[DFT-r2SCAN] amorphous InGaZnO4 of low density (4.75 g/cm³), O atom (bonded to 2 In and 1 Ga; 3.19 Å from the defect) at interstitial H (charge +1; as a hydroxyl; nearest metals Ga at 2.5 Å, In at 2.8 Å, In at 2.9 Å, In at 3.0 Å and In at 3.0 Å) (remark: not checked against measurements; a learned potential made the glass; includes a lasting rearrangement of the glass; without the cell's charged background, about 0.2 eV higher per unit of positive charge; with the core hole its sign may differ): initial-state O 1s core-level binding energy shift relative to the O average in the defect-free film = -0.40 eV, initial-state O 1s core-level shift (CLS) from the same atom's binding energy in the pristine structure = -0.05 eV